HSE06 gives a Ge atom (bonded to 3 Si at 2.38 to 2.40 Å and 1 Ge at 2.43 Å; 3.8 Å from the defect's centre; 0.7 Å into the Si0.5Ge0.5 from the interface) at a Ge vacancy (charge 0; 3.5 Å into the Si0.5Ge0.5 from the interface) in a stack of Si0.5Ge0.5 grown pseudomorphically on Si(001) (remark: one small model of the interface) a q_IAO(Ge) in the ground state of -0.07 e.
PBEsol on r2SCAN geometries gives zirconium diffusion by exchange with a vacancy in purple plague (AuAl2) (Fm-3m) (on Al's site, paired with a vacancy of Al) (remark: not checked against measurements) an Eb(solute–vacancy), with Eb > 0 for attraction of 0.24 eV.
r2SCAN ΔSCF on r2SCAN+rVV10 geometries gives a surface O atom (bonded to 4 Zn; level with the adsorbate-free surface's top heavy atom) beside reacted ClF3 (split into ClF2 (on O and Zn) and F (on Zn)) on bare w-ZnO(10-10) (coverage 0.75 per nm²) (remark: its lab check passed, but had no case like this; other products may be lower) an O 1s binding energy (referenced to the vacuum level of the adsorbate-free surface, calibrated to one measured line) of 535.01 eV, a ΔBE(O 1s) vs. the substrate peak of -0.46 eV, an initial-state term of ΔEB(O 1s) relative to the substrate line of -0.54 eV and a ΔBE_final(O 1s) vs. substrate peak of 0.08 eV.
r2SCAN gives a free-standing [001] NW (diameter 1.28 nm) of titanium disilicide (TiSi2) (Fddd) (with a the shortest axis and c the longest, 78 atoms per repeat, as Ti26Si52, 300 K, current along the wire) (remark: not checked against measurements; partly reconstructed from the ideal cut; magnetic here, unlike the bulk, perhaps spuriously; functionals differ widely on its moments) a ballistic conductance Gb of 1.21 G₀, a ballistic conductance per unit area of 0.0733 ×10¹⁵ S/m², a conductance per unit cross section relative to bulk in the ballistic limit of 0.137, a σ/σ_bulk in the constant relaxation time approximation with τ = τ_bulk of 0.0219 and a ratio of majority-spin to total ballistic conductance of 46 %.
RPBE//rev-vdW-DF2 predicts that the reaction SiH2I2* → SiHI2* + H* on Si-terminated CoSi2(111) precovered with 5.4 Co per nm² (1.12 nm² cell) (remark: an adsorbed state may be short-lived; it may split as it lands; no saddle was found on the path; the top lies below the separated reactants or products) has an E_max(proposed path) − E(adsorbed reactant) of -0.05 eV.
r2SCAN gives an O atom (bonded to 2 In and 1 Ga; 2.92 Å from the defect) at an O vacancy (charge +2; the missing O was bonded to 2 In and 1 Ga; nearest metals In at 2.2 Å, In at 2.3 Å, Ga at 2.8 Å, Ga at 3.3 Å and Ga at 3.5 Å) in non-crystalline In-Ga oxide of metal composition In:Ga = 1:2 (remark: such values missed their lab check; a learned potential made the glass; includes a lasting rearrangement of the glass) a ¹⁷O quadrupolar coupling constant C_Q of 6.10 MHz and an asymmetry parameter of the nuclear quadrupole interaction of 0.56.
RPBE gives a normal Al-O bond near the interface of a-Al2O3 on a WSe2 monolayer (1.8 Å into the amorphous Al2O3 from interface 1, total charge 0, reaction: among the atoms of Al-O + H2, a step that breaks Al-O and H-H and forms Al-H, Al-O and O-H) (remark: one path at one site in one model; a more direct path may be much lower; not checked against measurements) a transition-state energy relative to the isolated neutral site and gas-phase H2 of 2.30 eV.
r2SCAN+rVV10 gives a Sc_Zn center in zinc telluride (ZnTe) a distance between Sc and its nearest neighbor Te in the 0 charge state of 2.79 Å, a Sc off-site displacement, q = 0 of 0.08 Å, a distance between Sc and its nearest neighbor Zn in the -1 charge state of 2.66 Å and a Sc off-site displacement, q = -1 of 0.33 Å.
LAK with a full core hole on r2SCAN geometries predicts that the mean spectrum of 8 random O atoms in low-density a-InGaZnO4 (ρ = 5.53 g/cm³) (defect-free, quenched sample 6, 1 eV broadening, energy scale calibrated to ZnO's measured peak) (remark: not checked against measurements; a learned potential made the glass) has an O K-edge peak absorption cross section (single peak) of 0.96 Mb.
HSE06 predicts that the C_Ge-v_Ge complex in germanium (Ge) (at the measured lattice, charge -2, spin 1, about Cs symmetry, nucleus: Ge with 3 Ge at 2.49 to 2.52 Å, 4.19 Å from the atom with the most spin, mean of 2 alike) (remark: the isotropic part lacks core polarization) has a ⁷³Ge principal hyperfine coupling constant of smallest magnitude of -91.5 MHz, a ⁷³Ge hyperfine principal value A2 (ordered by magnitude) of -92.4 MHz and a largest-magnitude principal value of the ⁷³Ge hyperfine tensor of -103 MHz.
HSE06 (relaxed in HSE06) predicts that F on O's site in amorphous In-Ga-Zn oxide (In:Ga:Zn = 1:1:2) (at an O site originally bonded to In at 2.04 Å, Zn at 2.07 Å, Zn at 2.10 Å, In at 2.17 Å) (remark: a learned potential made the glass; not checked against measurements; one site in one model) has an O vacancy filling energy relative to ½F2 (q = 0 empty, q = +1 filled, EF at the CBM, negative if exothermic) of -3.86 eV.
rev-vdW-DF2 predicts that the band of the antisymmetric C-H stretch of CH3 bonded to O (6 modes per cell) at the reacting site before the step O-Hf(OMe)3* + H2O → O-Hf(OH)(OMe)2* + MeOH (earlier: Hf(OMe)4 monomer binds at O-H and loses OMe as MeOH) on α-cristobalite SiO2(101) with 4.9 single silanols per nm² (1.6 nm² cell) has a mean internuclear distance r of the bonds taking part in the stretch of 1.104 Å.
r2SCAN ΔSCF on r2SCAN+rVV10 geometries gives a Ga atom (in CH3Ga; bonded to C, and to 3 Pt of the surface) of reacted GaMe3 (split into CH3Ga (on Pt) and 2 × CH3 (on Pt)) on clean Pt(111) surface (coverage 0.94 per nm²) (remark: its lab check passed, but had no case like this; its calibration, in a metal, may not carry over; other products may be lower) a Ga 2p3/2 core-level binding energy relative to EF (calibrated against one experimental peak) of 1116.26 eV.
r2SCAN predicts that a regular silicon–oxygen bond near the interface of nitrided SiO2 on silicon(001) (0.9 Å into the amorphous SiO2 from interface 1, total charge 0, reaction: among the atoms of Si-O + HF, a step that breaks F-H and forms Si-F and O-H) (remark: one path at one site in one model; not checked against measurements) has an initial-state energy on the reaction path, measured from the bare neutral site and isolated HF of -0.27 eV and a final-state energy on the reaction path, measured from the unreacted neutral site and isolated HF of 0.74 eV.
r2SCAN on HSE06 geometries predicts that the Ca_Ga-Zn_Ga complex in beta-gallium oxide (C2/m) (charge -1, spin 1/2, on the Ga site with 4 O at a mean 1.84 Å and the Ga site with 6 O at a mean 2.00 Å, about C1 symmetry, nucleus: Ga with 4 O at 1.83 to 1.87 Å, 3.38 Å from the atom with the most spin) has a ⁶⁹Ga nuclear quadrupole coupling eQV_zz/h of -17.7 MHz and a Voronoi spin population of the atom of -0.002 electrons.
G0W0@ωB97X-D3(BJ)//ωB97X-D3(BJ) predicts that gaseous InMe2(SiCl3) (name: dimethyl(trichlorosilyl)indium) (remark: not checked against measurements) has an ionization energy of occupied level 8, counted from the highest, degenerate levels grouped of 17.3 eV, an ionization energy of occupied level 9, counted from the highest, degenerate levels grouped of 21.9 eV, an ionization energy of occupied level 10, counted from the highest, degenerate levels grouped of 24.5 eV, an ionization energy of occupied level 11, counted from the highest, degenerate levels grouped of 25.0 eV and an ionization energy of occupied level 12, counted from the highest, degenerate levels grouped of 26.0 eV.
RPBE gives Ti substituting for Sc at the coincidence interface of Al3Sc(111) with Ru(0001) (one solute atom per 0.87 nm², matched at 3:13 surface cells, rotated by 16.1°, Ru strained by 2.7% and 2.7%) (remark: not checked against measurements; an idealized interface, with no sites tried inside the Ru) a segregation energy at the most stable site, relative to a substitutional site in bulk Al3Sc (negative = favorable segregation) of -0.31 eV.
HSE06 gives the Cl_O-Ge_Al complex in α-alumina (R-3c) (charge +1, spin 1/2, about C1 symmetry, nucleus: Al with 5 O at 1.77 to 2.02 Å and 1 Cl at 2.12 Å, 4.07 Å from the atom with the most spin) (remark: this charge is never the stable one; the isotropic part lacks core polarization) an isotropic hyperfine parameter a for ²⁷Al of 5.40 MHz and an axial part b of the aluminum-27 hyperfine interaction (A∥ = A_iso + 2b) of 0.59 MHz.
G0W0@ωB97X-D3(BJ)//ωB97X-D3(BJ) gives gaseous CoO (name: cobalt monoxide) (remark: not checked against measurements) an ionization energy of occupied level 7, counted from the highest, degenerate levels grouped of 12.4 eV, an ionization energy of occupied level 8, counted from the highest, degenerate levels grouped of 13.3 eV, an ionization energy of occupied level 9, counted from the highest, degenerate levels grouped of 13.6 eV, an ionization energy of occupied level 10, counted from the highest, degenerate levels grouped of 13.7 eV, an ionization energy of occupied level 11, counted from the highest, degenerate levels grouped of 26.0 eV and an ionization energy of occupied level 12, counted from the highest, degenerate levels grouped of 27.7 eV.
r2SCAN gives cadmium selenide (CdSe) (P6_3mc) (wurtzite structure, in shear on (10-10) along [-12-10], other stresses relaxed) (remark: not checked against measurements) a γ_eng at τ_peak of 28 %.
HSE06 predicts that the Ga_As-Si_As complex in gallium arsenide (GaAs) (charge +1, spin 1, about Cs symmetry, nucleus: Ga with 3 As at 2.43 to 2.46 Å and 1 Ga at 2.58 Å, 2.58 Å from the atom with the most spin) (remark: the ground state is unsure) has a Voronoi spin population of the atom of 0.151 electrons, a Ns↑ − Ns↓ in the atom's PAW sphere of 0.008 electrons, a local p-channel spin population (PAW-sphere projection) of 0.109 electrons and a d-projected spin magnetization within the atom's PAW sphere of 0.015 electrons.
r2SCAN predicts that substitutional W on the C site at the 30° Shockley partial dislocation in carbon (C) (Fd-3m) (Burgers vector 1/6⟨112⟩, line along ⟨110⟩, glide plane (111), core structure: glide set, with its core atoms paired along the line, one defect per 10.1 Å of line) (remark: this method missed its lab check in Si) has a binding energy to the dislocation (positive = attractive) for a mid-gap Fermi level, charge state -2 at the core and 0 in the bulk of 4.81 eV, a segregation energy to the dislocation for charge state +2, sign chosen so that positive means attraction of 4.30 eV, a segregation energy to the dislocation for charge state +1, sign chosen so that positive means attraction of 3.99 eV, a segregation energy to the dislocation for charge state 0, sign chosen so that positive means attraction of 3.63 eV and a segregation energy to the dislocation for charge state -1, sign chosen so that positive means attraction of 4.76 eV.
r2SCAN ΔSCF on r2SCAN+rVV10 geometries predicts that an O atom (in C12H10Co2O6; bonded to C; one of 3 alike) of reacted dicobalt hexacarbonyl tert-butylacetylene (rearranged) on pristine (-111) facet of m-HfO2 (coverage 0.76 per nm²) (remark: its lab check passed, but had no case like this; other products may be lower; less sure, as electrons probably drifted into a level that the hole pulls down) has an O 1s binding energy (referenced to the vacuum level of the adsorbate-free surface, calibrated to one measured line) of 539.40 eV, a ΔBE(O 1s) vs. the substrate peak of 3.92 eV and a ΔBE_final(O 1s) vs. substrate peak of 0.72 eV.
rev-vdW-DF2//r2SCAN+rVV10 gives a neutral Be atom on Al's site in clean AlSb(110) (1.61 nm² cell) (remark: r2SCAN+rVV10 missed its lab check; may include the trapping of the dopant's carrier) a surface segregation energy from the 6th atomic layer, negative if favorable of 0.09 eV, a 6th-to-2nd-layer segregation energy, negative when segregation is favoured of 0.20 eV, a segregation energy, 6th atomic layer → 3rd atomic layer (negative = favourable) of 0.01 eV and a segregation energy from the sixth to the fourth atomic layer, negative if favourable of -0.01 eV.
ωB97M-V/SMD//B3LYP-D4 gives the aqueous cleavage of the Si-O bond of SiH3-OH by water (3 further explicit waters, in pure water, associative path) (remark: this method missed its lab check; the change with temperature is unreliable) a largest free energy barrier at 80 °C measured from the reactants or any preceding minimum of 103.1 kJ/mol, a decadic logarithm of the Eyring–Polanyi rate per bond in s⁻¹ at 80 °C in neat water of -2.4, a largest free energy barrier at 160 °C measured from the reactants or any preceding minimum of 115.9 kJ/mol and a decadic logarithm of the Eyring–Polanyi rate per bond in s⁻¹ at 160 °C in neat water of -1.0.
LC-ωPBE-D3(BJ)/SMD//B3LYP-D4 predicts that the aqueous cleavage of the Si-O bond of SiF3-OSiH3 (a cluster model of SiO2) by water (no further explicit waters, etchant at 1 mol/L, associative path) (remark: this method missed its lab check; the change with temperature is unreliable) has a decadic logarithm of the Eyring–Polanyi rate per bond in s⁻¹ at 80 °C in neat water of -4.1 and a decadic logarithm of the Eyring–Polanyi rate per bond in s⁻¹ at 160 °C in neat water of -1.8.
PBEsol ΔSCF on HSE06 geometries gives a Zr atom (bonded to 2 H at 1.89 to 1.91 Å and 6 O at 2.06 to 2.42 Å; bonded to the added H; 1.5 Å into the orthorhombic Hf0.5Zr0.5O2 from the interface) at an O vacancy with added 2 H (charge 0; 0.9 Å into the orthorhombic Hf0.5Zr0.5O2 from the interface) in a stack of Hf0.5Zr0.5O2 (orthorhombic, (100) orientation) on SiO2 (amorphous) (remark: atoms' shifts narrowly missed their lab check; one small model of the interface; the alloy is an ordered stand-in) a Zr 3d core-level shift (CLS) referenced to the same atom in the defect-free cell of -0.19 eV, a Zr 3d binding-energy shift excluding final-state screening, vs. the same atom with no defect of 0.10 eV and a final-state contribution to the Zr 3d core-level shift relative to the same atom without the defect of -0.29 eV.
HSE06 on r2SCAN geometries predicts that an O atom (bonded to 4 In; 2.91 Å from the defect) at an O vacancy holding two H (charge +2; as one H on metal and a hydroxyl; the missing O was bonded to 3 In; nearest metals In at 2.0 Å, In at 2.3 Å, In at 2.7 Å, Zn at 2.8 Å and In at 3.5 Å) in non-crystalline In-Zn oxide of metal composition In:Zn = 5:1 (remark: such values missed their lab check; a learned potential made the glass) has a ¹⁷O quadrupolar coupling constant C_Q of 3.21 MHz.
HSE06+D3(BJ)//r2SCAN+rVV10 gives Mo4 cluster adsorbed on the clean (-111) surface of monoclinic ZrO2 (unreacted with the surface) (remark: the same calculation in r2SCAN+rVV10 missed its lab check; the program warned about an electronic state) an energy of the heaped or upright form relative to the flat-lying form of 0.34 eV.
r2SCAN gives an In atom (bonded to 6 O; 2.62 Å from the defect) at an O vacancy with one H 2.1 Å away (charge -1; as H on metal; the missing O was bonded to 3 In; the metals nearest to the vacant site are In at 1.6 Å, In at 1.8 Å, In at 2.1 Å, In at 3.6 Å and In at 3.8 Å) in amorphous In2O3 (remark: not checked against measurements; a learned potential made the glass; it may ionize in a larger cell; metals trap two of the electrons, and in HSE06 such forms are almost never as stable as charge +1; without the cell's charged background, about 0.2 eV higher per unit of positive charge; with the core hole its sign may differ) an In 1s binding energy shift without final-state effects, relative to the In average in the defect-free film of 0.15 eV and a defect-induced initial-state shift in the In 1s binding energy of the same atom of 0.19 eV.
r2SCAN+rVV10 gives polar orthorhombic ZrO2 (space group 29) with cation-site Zn at 3.12% and compensating O vacancies on 1.56% of the O sublattice ((111) film at 0% biaxial strain, one quasi-random Zr31ZnO63 cell, uniform polarization reversal with the polar and spacer layers swapping roles) a mean anion travel with respect to the cation sublattice of 0.545 Å and an anion effective charge Z_eff averaged over its displacement of -1.97 e.
r2SCAN+rVV10 predicts that an adsorbed Ru monomer on compressively strained Ag(111) (1.5%, biaxial) (remark: not checked against measurements) has an adatom migration barrier for hopping in the most favorable direction of 0.032 eV.